Simulation summary

compound; symmetry; case; theory; remark; result
4H-silicon carbide; P63mc; (B_C + Mg_Si) complex, on the quasi-cubic site of C and the quasi-cubic site of Si, net spin 0 μB at charge -1 and 1 μB at charge -2, in a metastable form at charge -1; DD-r2SCAN; such values missed their lab check; "E_rel (q = -1, from the q = -2 geometry) 0.40 eV; mean number of phonons emitted (Huang–Rhys factor) on relaxing in charge state -1 from the charge -2 geometry 5.7; accepting-mode phonon energy ħΩ for charge state -1, along the -1/-2 configuration coordinate 63 meV; E_rel (q = -2, from the q = -1 geometry) 0.44 eV; mean number of phonons emitted (Huang–Rhys factor) on relaxing in charge state -2 from the charge -1 geometry 5.9; accepting-mode phonon energy ħΩ for charge state -2, along the -1/-2 configuration coordinate 69 meV"
m-hafnium oxide; -; (Ti_Hf + H_i) complex, net spin 1 μB at charge 0 and 0 μB at charge -1, in a metastable form at charge 0; HISS; "one charge is never the lowest (negative U); a lower electronic state was found; such values missed their lab check"; "E_rel (q = 0, from the q = -1 geometry) 3.90 eV; E_rel (q = -1, from the q = 0 geometry) 2.23 eV"